First-principles data

Within HSE12, a neutral Se vacancy in a sheet of ScSeCl (36-atom cell) (remark: doubtful) is found to have an electron affinity (EA) of 4.2 eV.

Within HSE03, the (101) surface of La4PdNi [P4/mcc] (4.7 Å film) is found to have an electron work function of 2.7 eV.

The (010) surface plane of HfTiV₂O₈ [Cmmm] (thickness t = 9.9 Å) was studied in DFT-PBEsol, where its density of electronic states g(E) within roughly 0.2 eV on either side of the Fermi level equals 0.361 states/eV per atom, its spin polarisation in the vicinity of the Fermi level equals 99.94 % and its maximum local spin moment equals 1.128 μ_B.

Within DFT-r2SCAN, CsNa₂F₃ [Immm] is found to have a cell volume per atom of 17 Å³/atom.

Within DFT-r2SCAN, a Si_Al center (site 1 of 3) in CuAl₅ [P4/mmm] (sublattice concentration 1/20) is found to have a length of lattice vector a of 2.776 angstrom, a cell parameter along the c axis of 11.65 angstrom, an average nearest-neighbor distance at the 12-coordinate dopant site of 2.826 angstrom and a ΔV_atom/V_atom of -0.753 %.

Within DFT-HSE06, the (110) surface of Cs2AgGaCl6 [Fm-3m] (10.8 Å film) is found to have a computed direct band gap of 3.228 eV.

Within vdW-DF-cx, OsO₂BrCl [Fmm2] (remark: doubtful: it includes the strain energy of another functional's geometry) is found to have a mixing enthalpy with respect to I4/mmm OsO₂Cl₂ and I4/mmm OsO₂Br₂ of 0.694 meV atom⁻¹.

Within r2SCAN+rVV10, a neutral Sn_S center (site 3 of 7) in Pb₄Sn₃S₇ [Imm2] (relative to the pure elements, supercell of 28 atoms) is found to have a defect formation enthalpy ΔH_f of 2.7 eV.

Within DFT (LDA), the (010) surface plane of CaPb₂Te₃ [Immm] (thickness t = 12.8 Å) is found to have a computed E_g of 1.2 eV.

Within PBEsol+DMFT, the (10-10) surface of Nb2RhAl3 [P63/mmc] (9.0 Å film) is found to have a maximum long-time d-shell magnetic moment in the paramagnetic phase of 0.148 μ_B, a max. instantaneous d moment of 1.771 μ_B and a ratio of the quasiparticle effective mass to the band mass of 1.103.

The (001) surface plane of CrNi₄ [I4/m] (thickness t = 5.2 Å) was studied in PBEsol+DMFT, where its maximum long-time d-shell magnetic moment in the paramagnetic phase equals 4.508 μ_B and its max. instantaneous d moment equals 4.570 μ_B.

Within DFT-PBEsol, a (010)-oriented slab of ScHf₅C₆ (~10 Å thick ({110} of the parent cubic lattice), outermost Hf replaced by Ta) is found to have a density of electronic states g(E) within roughly 0.2 eV on either side of the Fermi level of 0.528 states/eV per atom.

Within DFT-r2SCAN, MnPtCo₂Ni₄B₈ [Cm] is found to have an average bond length from Pt to its 7 closest atoms of 2.244 angstrom and an average bond length from Mn to its 7 closest atoms of 2.142 angstrom.

An Y_Sr center in BaSr₂Ca₃ [P4/mmm] (sublattice concentration 1/8) was studied in r2SCAN+SOC, where its density of electronic states g(E) within roughly 0.4 eV on either side of the Fermi level equals 1.433 states/eV per atom.

The (010) surface plane of Sc₂NiAs [Amm2] (thickness t = 5.5 Å) was studied in DFT (LDA), where its density of electronic states g(E) within roughly 0.2 eV on either side of the Fermi level equals 1.233 states/eV per atom.

A neutral Vac_Te center in SnTe₂ [P3̄m1] (27-atom cell, Te-rich growth conditions) was studied in DFT-HSE06 (remark: doubtful: it includes the strain energy of another functional's geometry), where its defect formation enthalpy ΔH_f equals 0.2 eV.

Within DFT-PBEsol, La₃Ag₂Zn [P4/mmm] is found to have a ΔH_f of -0.2 eV atom⁻¹.

Within DFT-PBEsol, Cu₂In₂Te₃S [C2] is found to have a mixing enthalpy with respect to I4̄2d CuInS₂ and I4̄2d CuInTe₂ of 16.86 meV atom⁻¹.

Within r2SCAN+D3(BJ)-ATM+SOC, a neutral Sn_S center (site 5 of 9) in Sn₄PtS₉Se [P3m1] (relative to the pure elements, supercell of 45 atoms) (remark: doubtful: it includes the strain energy of another functional's geometry) is found to have a defect formation enthalpy ΔH_f of 2.4 eV.

The (112̄0) surface plane of Ba₂AuN [R3m] (thickness t = 6.0 Å) was studied in HISS, where its computed E_g equals 1.2 eV.

Within DFT-PBEsol, Pt₂Au₂Cu₃ [P1̄] (remark: doubtful: it relaxed to a cell whose proportions differ from the given one's by over 8%) is found to have an incompressibility of 196 GPa.

Within r2SCAN+rVV10, Mo₄SeS₂Te₅ [Cm] is found to have a mass per unit volume of 6.953 g/cm3, an average nearest-neighbor distance of 2.551 angstrom, a unit-cell parameter b of 3.419 angstrom, a cell parameter along the c axis of 5.910 angstrom, a lattice angle β of the conventional cell of 100.9 ° and an average bond length from S to its 3 closest atoms of 2.424 angstrom.

Within v2-sregTM, the (010) surface of BaSrGe2 [Pmc21] (12.5 Å film) is found to have an electron work function of 2.6 eV.

Within BEEF-vdW, a Zr_Pt center in orthorhombic PtSi (sublattice concentration 1/16) is found to have a density of electronic states g(E) within roughly 0.4 eV on either side of the Fermi level of 0.315 states/eV per atom.